Simulation summary

| formula | space group | system | method | result |
|---|---|---|---|---|
| In$_{12}$TaSb$_{3}$O$_{28}$ | C2/m | - | HSE06 | computed band gap 2.5 eV |
| Pb2Y2O7 | Fd-3m | - | HSE06 | computed band gap 2.4 eV |
| Ta$_{4}$Nb$_{4}$Mo | I4/mmm | (310) slab | r2SCAN | work function 3.8 eV |
| Cs$_{2}$Au$_{3}$Sn | Pmma | - | r2SCAN | density 8.60 g/cm³; energy above competing phases 51 meV/atom; cohesive energy 2.85 eV/atom; states at Fermi level 0.33 per eV per atom |
| Sr$_{2}$IrZnH | R3m | - | rev-vdW-DF2 | formation energy -0.3 eV/atom |
| Ni$_{47}$RhGe$_{16}$ | I4/mmm | - | r2SCAN | shear modulus 98 GPa; Young's modulus 254 GPa |
| TaNbO4 | I41 | (310) surface | r2SCAN | surface energy 1.4 J/m2 |
| Ca$_{7}$TeBr$_{12}$ | R-3 | - | HSE06 | computed band gap 5.0 eV |
| GdIr2Ga2 | P4/nmm | - | r2SCAN | density 12.50 g/cm³; energy above competing phases 1 meV/atom; cohesive energy 5.58 eV/atom; states at Fermi level 0.43 per eV per atom |
| Magnéli phase Ti$_{9}$O$_{17}$ | - | - | r2SCAN+U | largest atomic moment 0.58 μB; magnetisation 0.00 T; lead of parallel spins over the best other order -7 meV per magnetic atom |
| Zr$_{4}$CuGe | I422 | - | r2SCAN | shear modulus 42 GPa; Young's modulus 112 GPa |
| La$_{2}$GdO$_{3}$ | P-3m1 | (10-12) slab | r2SCAN+rVV10 | surface energy 1.1 J/m2 |
| Ba$_{7}$CaNb$_{4}$V$_{4}$O$_{24}$ | P1 | - | HSE06 | formation energy -3.0 eV/atom |
| Nb$_{8}$Rh$_{23}$Pt | P4/mmm | - | r2SCAN | net magnetic moment 0.0 μB/atom |
| scheelite-type YVO$_{4}$ | I4$_{1}$/a | Fe$_{V}$ | the study of a defect (r2SCAN, against HSE06's band edges) | defect's formation energy in mid-gap, under the growth that favours it 1.47 eV |
| La2AlTe | Cmcm | - | r2SCAN | formation energy -1.1 eV/atom |